{"compound": "gas-phase dissociation TiEtCl3 → TiCl3 + C2H5", "method": "ωB97M-V//ωB97X-D3(BJ)", "remark": "not checked against measurements", "bond dissociation energy at 0 K [eV]": 1.99}
{"compound": "the gas-phase dissociation BeCl2 → BeCl + Cl", "method": "CCSD(T)//ωB97X-D3(BJ)", "remark": "not checked against measurements", "bond dissociation energy at 0 K [eV]": 5.57}
{"compound": "gas-phase dissociation IrCp(PH3) → Ir(PH3) + Cp", "method": "ωB97M-V//ωB97X-D3(BJ)", "remark": "not checked against measurements", "bond dissociation energy at 0 K [eV]": 3.25}
{"compound": "gas-phase dissociation SiCpF → SiCp + F", "method": "B2GP-PLYP-D3(BJ)//ωB97X-D3(BJ)", "remark": "not checked against measurements", "bond dissociation energy at 0 K [eV]": 6.29}
{"compound": "gas-phase dissociation Si(nBu)Cl3 → Si(nBu)Cl2 + Cl", "method": "PBE0-D3(BJ)//ωB97X-D3(BJ)", "remark": "not checked against measurements", "bond dissociation energy at 0 K [eV]": 4.69}
{"compound": "gas-phase dissociation GaMe2(NiPr2) → GaMe(NiPr2) + CH3", "method": "ωB97M-V//ωB97X-D3(BJ)", "remark": "not checked against measurements", "bond dissociation energy at 0 K [eV]": 3.30}
{"compound": "the gas-phase dissociation IrCl(PF3)2 → Ir(PF3)2 + Cl", "method": "ωB97M-V//ωB97X-D3(BJ)", "remark": "not checked against measurements", "bond dissociation energy at 0 K [eV]": 4.43}
{"compound": "the gas-phase dissociation Hdmpd → CH3CCHC(CH2)CH3 + CH3", "system": "parent molecule: 2,4-dimethyl-1,3-pentadiene", "method": "PBE0-D3(BJ)//ωB97X-D3(BJ)", "remark": "not checked against measurements", "bond dissociation energy at 0 K [eV]": 3.95}